First-principles data

reaction Ru(CH2CHCH2)2(cod)* → Ru(CH2CHCH2)(CH2CHCH)(cod)* + H* on Ru(0001), cod: 1,5-cyclooctadiene
functional: harmonic transition-state theory on RPBE//rev-vdW-DF2
remark: it probably has a faster way to split
log10(k_rev/s⁻¹) at 300 °C, per site at unit coverages: -1.7
log10 of the reactive sticking probability at 300 °C: -9.6

Si(111) terminated with one Cl per outermost Si atom, etch step (*Si)2SiCl2 + H(g) → (*Si)SiHCl2 + *Si• (H• breaking the Si-Si back bond; once the site has reacted with 1 Cl2), A = 1.15 nm² per surface cell
functional: r²SCAN+rVV10
remark: not checked against measurements; an adsorbed atom starts beneath the surface; includes the strain of a crowded layer; other bonds change too
energy of reaction, separated reactants to product: -2.37 eV

otherwise clean AlAs(110), reaction AsH3(g) + CH3* → AsH2* + CH4(g) (exchange with a surface group; the molecule's H atom bonds to the surface group's C atom, and the rest of the molecule stays on the surface) at a surface Al atom, a neighbouring As bears H, 1.36 nm² cell
functional: transition-state theory on RPBE//r²SCAN+rVV10
remark: not checked against measurements; the barrier may be largely the molecule's release from another site
log10 of the rate in s⁻¹ per unoccupied site for gas-phase reactant at 1 Torr crossing the barrier at 400 °C: -9.0
log10 of the rate in s⁻¹ per unoccupied site for gas-phase reactant at 1 Torr crossing the barrier at 550 °C: -7.0
log10 of the rate in s⁻¹ per unoccupied site for gas-phase reactant at 1 Torr crossing the barrier at 700 °C: -5.6
log k (base 10, s⁻¹) referenced to the adsorbed state, T = 400 °C: -0.1
log k (base 10, s⁻¹) referenced to the adsorbed state, T = 550 °C: 2.1

I in place of one Zr atom 4.3 Å below the Si-terminated ZrSi2(021) surface, axes c < a < b, I relaxes off the site
functional: RPBE on rescaled rev-vdW-DF2 geometries
remark: the same calculation in rev-vdW-DF2 missed its lab check on pure metals; reference state: a host atom moved far off its site
segregation energy E_seg with respect to the same type of site at a depth of 4.6 Å (negative if this site is favoured): 0.72 eV

4H-SiC, Be-for-C substitution, k configuration on the C sublattice, M(q = -1) = 1 μ_B, M(q = -2) = 0 μ_B
functional: HISS + one-dimensional multiphonon theory with HSE06 coupling
remark: the same atoms are lower as another defect; such values missed their lab check badly, and real capture can be far faster
direct multiphonon-emission cross section for conduction-band electron capture at 300 K, q = -1: 3.7e-21 cm²

amorphous InGaZnO4 with a low mass density of 5.24 g cm⁻³, In atom (bonded to 6 O; to 5 O without the defect; 3.69 Å from the defect) at interstitial H (charge -1; as a hydroxyl; nearest metals Ga at 2.5 Å, In at 2.6 Å, In at 2.8 Å, In at 2.8 Å and In at 3.1 Å)
functional: LAK on r²SCAN geometries
remark: such values missed their lab check, which had only other elements; a learned potential made the glass; metals trap two of the electrons, and in HSE06 such forms are almost never as stable as charge +1
¹¹⁵In nuclear quadrupole coupling constant (C_Q): -196 MHz

methylated a-SiO2 slab modeling SiOCH, bearing 2.8 Si-CH3 groups and 1.4 OH groups per nm², reaction O-H* + TiI4 → O-TiI3* + HI, slab cell with a surface area of 1.45 nm²
functional: ωB97M-V//r²SCAN+rVV10 with a CCSD(T) cluster correction
remark: r2SCAN+rVV10 missed its lab check on barriers; one patch of a glass that a learned potential made; the slab may have a lower form
ΔE‡ relative to the separated reactants: -0.06 eV

TiN(100) (bare) versus OH-terminated a-SiO2 at 4.1 per nm², initial uptake of bis(ethylbenzene)molybdenum after the inhibitor butanal (100 Pa; a layer with a one-molecule gap in each cell wherever it stays), precursor gas at 10 Pa
functional: transition-state theory on rev-vdW-DF2//r²SCAN+rVV10 (no better than guessing on published processes)
remark: this method missed its lab check on sticking probabilities; first steps on ideal surfaces, not a film's selectivity; one patch of a glass that a learned potential made; the limits are for a further step that takes 1 s or no time; the slab has a lower form; this approach missed its lab check on selectivity; uptake on SiO2 is rough; uptake on TiN(100) is rough
lower bound of log10 of the TiN(100)-to-SiO2 uptake-rate ratio at 150 °C: -12.8
lower bound of log10 of the TiN(100)-to-SiO2 uptake-rate ratio at 250 °C: -9.7
lower bound of log10 of the TiN(100)-to-SiO2 uptake-rate ratio at 350 °C: -7.7
upper limit of lg(R_TiN(100)/R_SiO2) at T = 150 °C: -10.4
upper limit of lg(R_TiN(100)/R_SiO2) at T = 250 °C: -5.2
upper limit of lg(R_TiN(100)/R_SiO2) at T = 350 °C: -1.6

TiO2 in non-crystalline form, one Ne atom, min.-energy site, 1 cell, d(center–nearest atom) = 2.43 Å in pristine glass, min. contact d(Ne···O) = 2.56 Å
functional: r²SCAN+rVV10
remark: not checked against measurements; a learned potential made the glass
incorporation energy E_inc (free-gas reference, negative means bound): 0.11 eV
zero-point vibrational energy (ZPVE) correction to the solution energy: 0.03 eV

atomic Cl adsorbed on Si/Ti-terminated Ti5Si3(0001)
functional: rev-vdW-DF2
remark: the program warned about an electronic state
shortest Cl-Ti distance (adsorbate Cl, surface Ti): 2.50 Å

surface-bound SiF2I on silicon-terminated NbSi2(10-12)
functional: RPBE//rev-vdW-DF2
remark: the same calculation in rev-vdW-DF2 missed its lab check; some starts fell apart, so it may be short-lived
ΔE_form (ref. HF(g), SiH4(g), HI(g), H2(g)): -3.09 eV

Au, Ru-vacancy complex, at the lowest point of the migration energy curve
functional: DFT (PBEsol)
remark: a rival form or path lies close; this method missed its lab check
V_rel: -10.5 Å3

sapphire (Al2O3), N in an interstitial position, charge +2, spin 1/2, about C1 symmetry, nucleus: O with 4 Al at 1.87 to 2.00 Å, 2.32 Å from the atom with the most spin
functional: r²SCAN on HSE06 geometries
remark: a lower, rearranged state exists
¹⁷O nuclear quadrupole coupling e²Qq/h: 2.32 MHz
net spin within the atom's Voronoi cell: 0.055 electrons

aqueous oxidation of the Ge-Ge bond of Ge(SiH3)2(OH)-GeH3 (a cluster model of SiGe) by peracetic acid, one-step oxidation pathway at c_etchant = 1 M, model with 3 additional explicit H₂O
functional: ωB97M-V/SMD//B3LYP-D4
remark: this method missed its lab check; probably too high, as this functional overestimates saddles with a long O-O bond
electronic energy of the transition state relative to the separated reactants (3 Ge-O bonds form, Ge-Ge breaks and O-O breaks): 71.9 kJ/mol

the reaction CH2* → CH* + H* on Ni/Si-terminated NiSi(010) (axes b < a < c)
functional: harmonic transition-state theory on rev-vdW-DF2
remark: this method missed its lab check on barriers
log10 kf(200 °C) in s⁻¹: 5.4
log10 kf(300 °C) in s⁻¹: 6.8
log10 kf(400 °C) in s⁻¹: 7.7
log10(k_rev/s⁻¹) at 300 °C, per site at unit coverages: 7.7

MoO(NH3)Cl2*-to-MoO(HCl)(NH2)Cl* conversion on Mo/N-terminated beta-Mo2N(001)
functional: harmonic transition-state theory on rev-vdW-DF2
remark: this method missed its lab check on barriers; only an estimate, as no saddle converged
log10 kf(200 °C) in s⁻¹: -6.6
log10 kf(300 °C) in s⁻¹: -3.2
log10 kf(400 °C) in s⁻¹: -0.8
log10 kb(300 °C) in s⁻¹, backward reaction: 8.2

gas-phase reaction SiCl2(PH3) → SiCl2 + PH3
functional: r²SCAN-D4//PBE0-D3(BJ)
remark: not checked against measurements
bond dissociation enthalpy at 298 K: 42.8 kJ mol⁻¹

the gas-phase dissociation ZrI4⁻ → ZrI3⁻ + I
functional: ωB97M-V//ωB97X-D3(BJ)
remark: not checked against measurements; a ground state's spin is unsure
energy of dissociation at 0 K: 3.60 eV

monoclinic (P21/c) Hf0.5Zr0.5O2 with Y on 3.12% of the cation sites and H on 1.56% of the anion sites, stress-free, one quasi-random Zr16Hf15YO63H cell
functional: HSE06 hybrid DFT
tr(ε^S)/3 (static, relative): 17.9
lowest principal static κ at fixed strain: 15.2
intermediate principal static κ at fixed strain: 18.5
maximum principal value of the clamped static dielectric tensor (constant strain): 20.1

cubic Y2O3 (Ia-3), N on O's site, charge 0, spin 1/2, about C1 symmetry, nucleus: Y with 5 O at 2.24 to 2.35 Å and 1 N at 2.32 Å, 2.32 Å from the atom with the most spin
functional: r²SCAN on HSE06 geometries
net spin within the atom's Voronoi cell: -0.005 electrons

isolated neutral Kr–La diatomic system, collision treated classically, repulsive wall only, lowest state found, as a function of relative translational energy
functional: scalar-relativistic Hartree-Fock
remark: not checked against measurements
momentum transfer cross-section σmt at a collision energy of 100 eV: 6.06 Å²
momentum transfer cross-section σmt at a collision energy of 300 eV: 3.59 Å²
momentum transfer cross-section σmt at a collision energy of 1000 eV: 1.88 Å²
momentum transfer cross-section σmt at a collision energy of 3000 eV: 0.986 Å²

a-HfO2 with a surface OH coverage of 6.7 per nm², reaction Hf(NMe2)4 → HfC8H24N4(H)* (in which the surface's O-H bond parts, with what it took from the surface in brackets; Hf(NMe2)4 = tetrakis(dimethylamido)hafnium) at a full inhibitor layer of hexamethyldisilazane (bound by SiMe3(NHSiMe3) + H* → SiC3H9* + SiC3H11N; 2.5 per nm²), A = 1.19 nm², P = 10 Pa
functional: transition-state theory on optB88-vdW//r²SCAN+rVV10
remark: not checked against measurements; one patch of a glass that a learned potential made; with estimated vibrations
Arrhenius Ea of the reaction from the adsorbed state at 250 °C: 0.27 eV
log k (base 10, k in s⁻¹) for the surface reaction from the adsorbed state at 250 °C: 8.2
log10 of the one-way (forward) rate per site in s⁻¹ at 250 °C, with no reverse reaction: 0.3

one W atom on suspended single-layer 1H-MoTe2 with one O substituting for Te on the upper side, as-landed position, atom supplied from below
functional: r²SCAN+rVV10
remark: this method missed its lab check
signed height from the midplane of the layer, positive above: -3.41 Å

amorphous Si3N4 with 4.3 NH2 and 4.3 NH per nm², reaction N-H* + Ru(EtCp)2 → N-Ru(EtCp)* + EtCpH (Ru(EtCp)2 = bis(ethylcyclopentadienyl)ruthenium) at a full inhibitor layer of butanoic acid (bound by nPrCOOH + NH2* → C4H7O2* + NH3; 4.3 per nm²), less one molecule per cell,, 1.16 nm² cell, gas at 10 Pa
functional: transition-state theory on ωB97M-V//r²SCAN+rVV10
remark: not checked against measurements; an unconfirmed saddle; its edge-sharing tetrahedra may be unusually reactive; one patch of a glass that a learned potential made; the separated products may be too high; the slab has a lower form; with estimated vibrations
log10 of the net rate per site in s⁻¹ at 150 °C, ignoring competing reactions: -40.9
log10 of the net rate per site in s⁻¹ at 250 °C, ignoring competing reactions: -33.4
log10 of the net rate per site in s⁻¹ at 350 °C, ignoring competing reactions: -28.3